Computed values

Compound; Symmetry; Case; Functional; Remark; Result
a-InGaZnO (In:Ga:Zn = 2:2:1); -; O atom (bonded to 2 In and 1 Ga at 1.86 to 2.16 Å), quenched, defect-free, sample ID 2; HSE06 on r2SCAN geometries; "such values missed their lab check; a learned potential made the glass"; NQCC C_Q for ¹⁷O 4.56 MHz
CuAu-I ordered GaInAs₂; -; H interstitial adjacent to Si on the Ga site (Hᵢ–Si_Ga), In and Ga in alternate (001) planes (the real alloy is mostly random), charge 0, atom: As with 1 Si at 2.38 Å, 1 Ga at 2.49 Å and 2 In at 2.65 Å, 2.4 Å from the defect; HSE06 ΔSCF on r2SCAN geometries; "such values missed their lab check; one k-point can split like atoms by about 0.3 eV"; As 3d BE shift vs. pristine crystal 0.21 eV
InGaZnO₄ (amorphous, quench rate = 270 K/ps); -; "O atom (bonded to 2 Ga and 2 Zn; to 2 Ga and 1 Zn without the defect; 2.56 Å from the defect) at an O vacancy holding one H (charge -1; as H on metal; the missing O was bonded to 1 In and 2 Ga; nearest metals Ga at 1.7 Å, Ga at 1.8 Å, In at 2.5 Å, Ga at 3.4 Å and Zn at 3.4 Å)"; r2SCAN meta-GGA; "such values missed their lab check; a learned potential made the glass; metals trap two of the electrons, and in HSE06 such forms are almost never as stable as charge +1; includes a lasting rearrangement of the glass"; "NQCC C_Q for ¹⁷O 3.40 MHz; electric field gradient asymmetry parameter 0.49"
bimolecular gas-phase addition step HCHO + OsO₄ → OsO₂(HCOO)(OH); -; -; transition-state theory with Eckart tunneling on PW6B95-D3(BJ)//ωB97X-D3(BJ); "not checked against measurements; may be far slower at low pressure"; "common logarithm of the high-pressure limiting rate coefficient in cm³ molecule⁻¹ s⁻¹ at 100 °C -26.0; common logarithm of the high-pressure limiting rate coefficient in cm³ molecule⁻¹ s⁻¹ at 200 °C -23.3; common logarithm of the high-pressure limiting rate coefficient in cm³ molecule⁻¹ s⁻¹ at 300 °C -21.5; common logarithm of the high-pressure limiting rate coefficient in cm³ molecule⁻¹ s⁻¹ at 400 °C -20.2"
Si(OH) + O⁻ channel of DEA to gaseous SiO(OH); -; -; B2GP-PLYP-D3(BJ)//ωB97X-D3(BJ); not checked against measurements; thermochemical onset at 0 K 4.31 eV
gas-phase reaction e + ScOF → ScF + O⁺ + 2e; -; -; B2GP-PLYP-D3(BJ)//ωB97X-D3(BJ); not checked against measurements; thermochemical onset at 0 K 20.42 eV
dissociation of adsorbed CH₂CHCH₂O into adsorbed CH₂CHCHO and H on Cu(111); -; -; harmonic transition-state theory on RPBE//rev-vdW-DF2; -; "log10 of the forward rate coefficient in s⁻¹ at 200 °C 4.2; log10 of the forward rate coefficient in s⁻¹ at 300 °C 5.8; log10 of the forward rate coefficient in s⁻¹ at 400 °C 6.9; log10(k_rev/s⁻¹) at 300 °C, per site at unit coverages 7.1"
the gas-phase reaction BiH2(OEt) → BiH3 + MeCHO; -; -; transition-state theory on ωB97M-V//PBE0-D3(BJ); not checked against measurements; "log10 of the high-pressure-limit unimolecular rate constant k∞ in s⁻¹ at 200 °C -9.2; log10 of the high-pressure-limit unimolecular rate constant k∞ in s⁻¹ at 300 °C -5.2; log10 of the high-pressure-limit unimolecular rate constant k∞ in s⁻¹ at 400 °C -2.4"
the gas-phase dissociative ionization e⁻ + TiCpMe2 → TiMe2 + Cp⁺ + 2 e⁻; -; -; PBE0-D3(BJ)//ωB97X-D3(BJ); not checked against measurements; thermochemical onset at 0 K 12.28 eV
amorphous Al2O3 with 7.2 OH per nm²; -; "Mo(C6H6)2 adsorbed on a full inhibitor layer of acetic acid (bound by AcOH + OH* → C2H3O2* + H2O; 5.4 per nm²), less one molecule per cell,, 1.11 nm² cell, gas at 10 Pa"; transition-state theory on HSE06-D3(BJ)//r2SCAN+rVV10; "not checked against measurements; a structure isn't fully relaxed; one patch of a glass that a learned potential made; the reference layer relaxed to a lower form; the slab has a lower form; with estimated vibrations"; log10 of the equilibrium fractional coverage by the intact molecule at 250 °C, ignoring reactions -5.7
gas-phase reaction Y(hmds)3 → Y(hmds)2 + hmds; -; hmds: bis(trimethylsilyl)amido; ωB97M-V//PBE0-D3(BJ); "not checked against measurements; the functionals disagree widely"; "ΔH_diss(298 K) of the bond 514.7 kJ mol⁻¹; ΔG (298 K, 1 bar) 438 kJ mol⁻¹; ΔG (500 K, 1 bar) 385 kJ mol⁻¹; ΔG (700 K, 1 bar) 333 kJ mol⁻¹"
W; Im3̄m; substitutional Cl (ClW); RPBE + defect scattering theory; spin-orbit coupling would change it; Δρ0/c in the dilute limit 10.7 μΩ cm per at.%
binding of the C₂H₃O₂⁻ anion to [Mn(H₂O)₆]²⁺ yielding [Mn(C₂H₃O₂)(H₂O)₄]⁺ + 2 H₂O in water; -; ligand, in any protonation state: acetate; LC-ωPBE-D3(BJ)/SMD//B3LYP-D4 with no outer waters; "the same calculation in ωB97M-V/SMD missed its lab check; the method's mean absolute error on like measurements is 8.8 log units"; log stability constant (log₁₀ K) at 25 °C 7.1
HfO₂; Pca2₁; Ta on the Hf site (TaHf), spin-polarized, total moment 1 μB at charge state -2 and 0 μB at charge state -3, not the lowest-energy structure but a metastable one at charge state -3; DD-r2SCAN; "one charge is never the lowest (negative U); such values missed their lab check"; "vertical defect-to-conduction-band transition energy, initial charge -3 2.34 eV; classical (Franck-Condon) emission energy for radiative hole capture at charge -3 4.53 eV"
Nb; -; vacancy-mediated Zn diffusion on the Nb sublattice, path: the lowest for long-range travel; GGA-PBEsol; an unconfirmed saddle; migration energy 0.64 eV
initially clean Pt(111) after adsorption of 30.0 O atoms per nm²; -; lateral cell area of 0.80 nm²; RPBE//r2SCAN+rVV10; "a rebuilt layer, which a real surface needn't reach; r2SCAN+rVV10 missed its lab check on level shifts; r2SCAN+rVV10's magnetism here may be an artefact"; "WF 5.53 eV; modification-induced work function change, ΔΦ 0.03 eV"
gas-phase proton-transfer reaction NbI₅ + N₂H₄ → Nb(NH₂NH)I₄ + HI; -; -; PW6B95-D3(BJ)//ωB97X-D3(BJ); the same calculation in ωB97M-V missed its lab check on transition metals' reaction enthalpies; heat of reaction ΔH at 298 K -43.1 kJ mol⁻¹
gas-phase reaction Ti(OMe)4(py) → Ti(OMe)4 + pyridine; -; py: pyridine; a collision-limit estimate on PBE0-D3(BJ); "not checked against measurements; at the collision or kT/h limit"; upper limit of log10 k∞ (k∞ in s⁻¹) at 200 °C 13.0
elementary step H₂* → 2H* on Rh(111) with a Cl precoverage of 4.0 × 10¹⁴ atoms/cm²; -; simulation cell of 1.01 nm² in the surface plane; optB88-vdW//rev-vdW-DF2; the same calculation in rev-vdW-DF2 missed its lab check on clean surfaces' barriers; "Ea from the adsorbed reactant 0.08 eV; reverse activation energy relative to the separately adsorbed products 0.35 eV; TS energy vs. gas-phase reactant -0.18 eV; coverage-induced shift of the transition-state energy from its clean-surface value, both relative to the gas phase 0.17 eV"
gas-phase dissociative ionization e⁻ + CNMe → CN + CH3⁺ + 2 e⁻; -; parent molecule: methyl isocyanide; ωB97M-V//ωB97X-D3(BJ); -; thermochemical onset at 0 K 14.30 eV
gas-phase dissociation SiCl3(NEt2)⁺ → SiCl2(NEt2)⁺ + Cl; -; -; ωB97M-V//ωB97X-D3(BJ); not checked against measurements; dissociation energy (T = 0 K) 2.88 eV
scission of RhF₃* into RhF₂* and F* on Si-terminated MnP-type RhSi(011) (cell axes ordered b < a < c); -; -; harmonic transition-state theory on rev-vdW-DF2; "this method missed its lab check on barriers; a reactant or product has no intact minimum; further bonds break past the saddle"; "log10 of the forward rate coefficient in s⁻¹ at 200 °C 12.5; log10 of the forward rate coefficient in s⁻¹ at 300 °C 12.6; log10 of the forward rate coefficient in s⁻¹ at 400 °C 12.7"
HF₂⁻ attack on a GeHF₂-SiH₃ cluster representing SiGe with Ge–Si bond rupture in aqueous medium; -; 3 additional explicit water molecules, 1 M etchant, associative mechanism; ωB97M-V/SMD//B3LYP-D4; "this method missed its lab check; no saddle was found, so a constrained structure stands in for it"; electronic energy of the first saddle point (Ge–F bond making with H transfer) relative to the separated-reactant asymptote -28.3 kJ mol⁻¹
gaseous SnH3Br⁻; -; doublet, anion of: bromotrihydridotin; ωB97X-D3(BJ); -; "Hirshfeld charge q(Sn) 0.00 e; lowest net atomic charge on H from Hirshfeld population analysis -0.17 e; max. Hirshfeld charge on one H atom -0.14 e; Hirshfeld charge q(Br) -0.54 e; net Hirshfeld spin population at the Sn site 0.59; lowest Hirshfeld spin population (Nα − Nβ) on one H atom 0.03"